First-principles data

r²SCAN on HSE06 geometries predicts that Si(Al)–Vac(N) in AlN (charge -1, spin 1/2, about Cs symmetry, nucleus: Al with 3 N at 1.93 to 1.95 Å, 2.71 Å from the atom with the most spin, mean of 2 alike) (remark: the sign means little, as η is near 1) has a ²⁷Al nuclear quadrupole coupling constant (NQCC) of 5.83 MHz.